Calculated properties

According to DFT (r2SCAN), rock-salt ScC (Fm-3m) has a ρ$_{calc}$ of 3.70 g/cm^3, an E$_{coh}$ per atom of 6.07 eV atom⁻¹ and a DOS at E$_F$ of 0.676 per eV per atom. In experiments on ScC (Fm-3m), the density is 3.59 g/cm³.
According to DFT (r2SCAN), Sc4HfN4 (I4/m) has a formation energy per atom of -1.90 eV atom⁻¹.
At the DFT (r2SCAN) level, In1 O3 Sc1 (10$\bar{1}$7) (R$\bar{3}$, no. 148) shows a surface energy γ of 1.47 J/m².
According to DFT-LDA, YAuPb (F-43m) (elements: metals) has a minimum anti-site pair energy of 2.55 eV.
According to DFT (r2SCAN), Ti2Cr3Si (P63/mmc) has a magnetic moment per atom of 0.00 Bohr magnetons per atom.
According to DFT (r2SCAN), Nb3 Pd1 (Cmmm, no. 65) has a ρ$_{calc}$ of 9.35 g/cm^3, an energy relative to competing phases of 16 meV/atom, an E$_{coh}$ per atom of 6.02 eV atom⁻¹ and a DOS at E$_F$ of 0.80 per eV per atom.
At the DFT (r2SCAN) level, Co3 In2 O8 (31$\bar{1}$) (C2/m, no. 12) shows a surface energy γ of 1.22 J/m².
At the DFT (r2SCAN) level, N2 S3 Sc4 (C2/m, no. 12) shows a calculated band gap of 1.73 eV.
According to DFT (r2SCAN), Co1 Mn3 (Immm, no. 71) has a formation energy per atom of -0.12 eV atom⁻¹.
At the DFT (r2SCAN) level, Nb7 O32 Si8 Ti1 (I$\bar{4}$2m, no. 121) shows an incompressibility of 220 GPa.
At the DFT (r2SCAN) level, the (001) surface of Tb(SeO3)F (P21/m) shows a surface energy γ of 0.65 J/m².
At the DFT (r2SCAN) level, Cu1 La1 Ni4 (11$\bar{2}$1) (P$\bar{6}$m2, no. 187) shows an electron work function of 3.74 eV.
At the r2SCAN+rVV10 level, LaPdSn (Pnma) shows a volume of 24.2 Å^3/atom.
According to hybrid DFT (HSE06), B1 O3 Rh1 (R$\bar{3}$c, no. 167) has a calculated smallest direct gap of 3.28 eV, a ρ$_{calc}$ of 6.03 g/cm^3 and an energy relative to competing phases of -57 meV/atom.
At the r2SCAN+U level, Ni5 O8 (C2/m, no. 12) shows a largest local moment of 1.62 Bohr magnetons, a μ_0M_s of 0.00 T and an energy change from FM to the most stable non-FM ordering of -14.2 meV per magnetic atom.
According to DD-r2SCANH with spin-orbit coupling, Al2 Au1 Cu1 O4 (P$\bar{6}$m2, no. 187) has a calculated band gap of 2.38 eV.
According to DFT (r2SCAN), the (0001) surface of Li8In3 (R-3m) has a surface energy γ of 0.63 J/m².
According to G0W0@r2SCAN, As1 La1 S4 (P2$_1$/m, no. 11) has a calculated E$_g$^G₀W₀ of 2.78 eV.
At the DFT (r2SCAN) level, C4 Ti3 V1 (Cmmm, no. 65) shows an elongation of the Wulff shape of 1.05, a flatness of the equilibrium crystal shape of 1, an area-weighted mean surface energy from the Wulff construction of 1.583 J/m², an E$_f$ of a 5 nm nanoparticle of -0.729 eV atom⁻¹ and a sphericity of the Wulff shape of 0.81.
At the r2SCAN+rVV10, against HSE06's band edges level, In-site vanadium in Al3 In1 Sb4 (P$\bar{4}$3m, no. 215) shows an acceptor level above the VBM of 1.00 eV and an ionisation energy of the defect's deepest level with respect to the closer band edge of 0.51 eV.
According to r2SCAN+rVV10, a Ga interstitial in Ga2 Si1 Te1 (I$\bar{4}$2d, no. 122) (remark: may include the filling of a band) has a Ga–host binding energy for a single guest atom of -2.44 eV.
At the DFT (r2SCAN) level, Ga2 Ho1 Ni1 (Cmcm, no. 63) shows a formation energy per atom of -0.70 eV atom⁻¹.
At the r2SCAN+D4 level, Mo1 P8 S16 Se7 Zn8 (Cm, no. 8) shows a modulus of rigidity of 11 GPa and an elastic modulus of 29 GPa.
At the r2SCAN+rVV10 level, CdGeO$_3$ ilmenite (11$\bar{2}$3) (R$\bar{3}$, no. 148) shows a surface energy γ of 1.18 J/m².